Calculated properties

Rh3HoAs2 [C2/m] by DFT (r2SCAN) → shear modulus 67 GPa, Young's modulus 179 GPa